Simulation summary

formula & space group & system & method & remark & θD^el [K] & lab value \\
\hline
rhombohedral GaAg2Ba & R-3m & - & vdW-DF-C09 & - & 198.6 & - \\
rhombohedral LiYbO2 (lithium ytterbium oxide) & R-3m & - & PBEsol & - & 376.6 & - \\
tetragonal ordered BeCd0.5Hg0.5Se2 & I-42m & - & PBEsol & - & 248.2 & - \\
BaNiGe2 & Cmcm & - & r2SCAN & - & 277.8 & - \\
hexagonal BiCuSr & P-6m2 & - & r2SCAN & - & 217.4 & - \\
Mg2HfTiN4 & P1 & - & PET-OMAD-S (machine-learned potential) & - & 698.0 & - \\
tetragonal Ta2Ge & I4/mmm & - & HSE06 & - & 348.5 & - \\
Mg2HgS2Te & Cm & - & PBEsol & - & 204.3 & - \\
hexagonal ScAs (scandium monoarsenide) & P63/mmc & - & PBEsol & - & 416.4 & - \\
monoclinic MoV2O8 & C2 & - & MACE-MPA-0 (machine-learned potential) & - & 390.2 & - \\
orthorhombic ordered Cd0.2Mg0.8S0.6Te0.4 & Imm2 & - & r2SCAN & - & 246.0 & - \\
rhombohedral ordered BaS0.25Se0.75 & R-3m & - & PBEsol & - & 221.7 & - \\
cubic CuNiLa2 & Fm-3m & - & SevenNet-0 (machine-learned potential) & - & 135.5 & - \\
orthorhombic NiRu5W2 & Amm2 & - & r2SCAN & - & 477.3 & - \\
Rh5Cu3 & Cmmm & on the lattice of Pt5Cu3 & PBEsol & - & 349.2 & - \\
orthorhombic Bi2CaSr2 & Cmc21 & - & r2SCAN & doubtful: it relaxed to a cell whose proportions differ from the given one's by over 8% & 158.9 & - \\
PdPbS & Pca21 & - & r2SCAN & - & 235.6 & - \\
tetragonal Ga2CuPS2 & I-4m2 & - & PBEsol & - & 384.3 & - \\
trigonal CV2 & P-3m1 & - & PBEsol & - & 613.7 & VC0.5 (alloy, orthorhombic, Pbcn): Debye temperature 490 K (calorimetric) \\
rhombohedral Ga2Au2Ni3 & R-3m & - & PBEsol & - & 254.0 & - \\
Ba3HfZr2As6 & C2/m & on the lattice of Ba3HfZr2P6 & r2SCAN & - & 300.0 & - \\
Cs2Rb2Mg4Sb3As & I4mm & on the lattice of Cs2K2Mg4Sb3As & r2SCAN & - & 185.3 & - \\
orthorhombic GaNiRhMn & Pmmm & - & LDA & - & 419.8 & - \\
monoclinic Sc2Ge2O7 (scandium digermanate) & C2/m & at a pressure of 9 GPa & r2SCAN & - & 536.4 & - \\
LiTaSe3 & R3c & - & PBEsol & - & 215.1 & - \\
MgZnLa2In2 & Immm & - & r2SCAN & - & 235.8 & - \\
orthorhombic IrTaSi & Pnma & - & HSE06 & - & 422.3 & - \\
monoclinic PbGeSi4N8 & Pm & - & GFN1-xTB (tight binding) & - & 504.0 & - \\
tetragonal SnMg2Te4 & I-42m & - & SG4 & - & 139.6 & - \\
orthorhombic Sn2LuLa2 & Immm & - & r2SCAN & - & 234.3 & - \\
monoclinic Cr2Ti3N4 & C2/m & at a pressure of 4 GPa & PBEsol & - & 843.4 & - \\
orthorhombic ordered In0.2Al0.8P0.4As0.6 & Imm2 & - & PET-MAD-S 1.6 (machine-learned potential) & - & 380.4 & - \\